DFT results

Compound, Case, Functional, Remark, s contribution to the local spin moment in the PAW sphere [electrons], on-site p spin magnetisation within the PAW radius [electrons]
amorphous InGaZnO4 of low density (5.24 g/cm³), "O atom (neighbours Ga at 1.81 Å (which has 4 O), Ga at 1.89 Å (4 O), In at 2.18 Å (6 O); 2.69 Å from the defect) at an O vacancy (charge +1; the missing O was bonded to 2 Ga and 1 Zn; nearest metals Ga at 1.8 Å, Ga at 1.8 Å, Zn at 2.2 Å, Ga at 3.2 Å and In at 3.4 Å)", HSE06 on r²SCAN geometries, a learned potential made the glass; this form is never the stable one in HSE06, 0.006, 0.057